Simulation summary

monoclinic hafnium(IV) oxide, Hf-site Cr (Cr$_{\mathrm{Hf}}$), charge -2, spin 2, about C1 symmetry, nucleus: O with 3 Hf at 2.06 to 2.15 Å, 2.71 Å from the atom with the most spin / DFT-HSE06 (remark: the sign means little, as η is near 1) / ¹⁷O quadrupole coupling constant: -0.63 MHz / asymmetry of the EFG tensor: 0.93
quartz (silicon(IV) oxide) in P3$_2$21, No. 154, Ge–F defect pair (Ge$_{\mathrm{Si}}$–F$_{\mathrm{i}}$), charge 0, spin 1/2, about C1 symmetry, nucleus: O with 1 Si at 1.67 Å and 1 Ge at 1.97 Å, with the most spin / r2SCAN on HSE06 geometries (remark: HSE06, which gave the structure, may spread the hole too far) / ¹⁷O quadrupole coupling constant: -9.84 MHz / ∫(ρ↑ − ρ↓) dV over the atom's Voronoi cell: 0.679 electrons
rutile titanium(IV) oxide, vacancy on the Ti sublattice (V$_{\mathrm{Ti}}$), charge -1, spin 1/2, about C1 symmetry, nucleus: O with 3 Ti at 1.89 to 2.03 Å, 2.46 Å from the atom with the most spin / PBEsol on HSE06 geometries (remark: this charge is never the stable one; the state is in doubt; the sign means little, as η is near 1) / ¹⁷O quadrupole coupling constant: -1.31 MHz
zircon-type hafnium(IV) silicate, vacancy–vacancy defect pair (V$_{\mathrm{O}}$–V$_{\mathrm{Si}}$), charge -3, spin 1/2, about Cs symmetry, nucleus: O with 1 Si at 1.62 Å and 2 Hf at 2.14 to 2.24 Å, 2.14 Å from the atom with the most spin / DD-PBE0 on HSE06 geometries (remark: the sign means little, as η is near 1) / ¹⁷O quadrupole coupling constant: -2.88 MHz
corundum (aluminum(III) oxide), Al interstitial (Al$_{\mathrm{i}}$), charge 0, spin 1/2, about C3 symmetry, nucleus: O with 4 Al at 1.81 to 2.02 Å, 1.81 Å from the atom with the most spin, mean of 3 alike / r2SCAN on HSE06 geometries (remark: the state is in doubt; the sign means little, as η is near 1) / ¹⁷O quadrupole coupling constant: -1.60 MHz
rutile tin(IV) oxide in P4$_2$/mnm, No. 136, Sn-site Al (Al$_{\mathrm{Sn}}$), charge 0, spin 1/2, about C2v symmetry, nucleus: O with 1 Al at 1.95 Å and 2 Sn at 2.06 to 2.07 Å, 2.74 Å from the atom with the most spin, mean of 4 alike / r2SCAN on HSE06 geometries / ¹⁷O quadrupole coupling constant: 4.75 MHz / ∫(ρ↑ − ρ↓) dV over the atom's Voronoi cell: 0.054 electrons
β-gallium sesquioxide, N–vacancy defect pair (N$_{\mathrm{O}}$–V$_{\mathrm{O}}$), charge 0, spin 1/2, on the O site with 3 Ga at a mean 1.91 Å and the O site with 4 Ga at a mean 2.01 Å, about Cs symmetry, nucleus: O with 3 Ga at 1.84 to 1.95 Å, 1.85 Å from the atom with the most spin, mean of 2 alike / r2SCAN on HSE06 geometries (remark: this charge is never the stable one) / ¹⁷O quadrupole coupling constant: 6.55 MHz / ∫(ρ↑ − ρ↓) dV over the atom's Voronoi cell: 0.063 electrons
orthorhombic Si$_2$N$_2$O (disilicon dinitride oxide) in Cmc2$_1$, No. 36, vacancy–vacancy defect pair (V$_{\mathrm{O}}$–V$_{\mathrm{O}}$), charge +1, spin 1/2, about Cs symmetry, nucleus: O with 2 Si at 1.63 to 1.64 Å, 3.68 Å from the atom with the most spin, mean of 2 alike / r2SCAN on HSE06 geometries (remark: this charge is never the stable one) / ¹⁷O quadrupole coupling constant: -5.49 MHz / ∫(ρ↑ − ρ↓) dV over the atom's Voronoi cell: 0.003 electrons
wurtzite ZnO in P63mc, Si on Zn's site next to a vacancy of Zn, charge +1, spin 1/2, about C1 symmetry, nucleus: O with 4 Zn at 1.97 to 1.98 Å, 3.01 Å from the atom with the most spin / r2SCAN on HSE06 geometries / ¹⁷O quadrupole coupling constant: -0.61 MHz / ∫(ρ↑ − ρ↓) dV over the atom's Voronoi cell: 0.037 electrons
B1 magnesium monoxide, vacancy–vacancy defect pair (V$_{\mathrm{Mg}}$–V$_{\mathrm{O}}$), charge -1, spin 1/2, about C4v symmetry, nucleus: O with 6 Mg at 2.09 to 2.14 Å, 2.09 Å from the atom with the most spin, mean of 4 alike / r2SCAN on HSE06 geometries / ¹⁷O quadrupole coupling constant: -0.50 MHz / ∫(ρ↑ − ρ↓) dV over the atom's Voronoi cell: 0.026 electrons
hexagonal lanthanum sesquioxide in P$\bar{3}$m1, No. 164, vacancy on the La sublattice (V$_{\mathrm{La}}$), charge 0, spin 1/2, about C1 symmetry, nucleus: O with 1 O at 1.33 Å and 5 La at 2.78 to 2.91 Å, 1.33 Å from the atom with the most spin / PBEsol on HSE06 geometries (remark: a lower, rearranged state exists; the state is in doubt; the sign means little, as η is near 1) / ¹⁷O quadrupole coupling constant: -13.1 MHz
monoclinic InGaZnO$_4$ (indium gallium zinc oxide) in P2/m, No. 10, Ga-site Pt (Pt$_{\mathrm{Ga}}$), Ga and Zn ordered in rows, charge 0, spin 1/2, about Cs symmetry, nucleus: O with 2 Zn at 1.97 Å, 1 Ga at 2.02 Å and 1 Pt at 2.18 Å, 2.18 Å from the atom with the most spin / r2SCAN on HSE06 geometries / ¹⁷O quadrupole coupling constant: -4.39 MHz / ∫(ρ↑ − ρ↓) dV over the atom's Voronoi cell: 0.233 electrons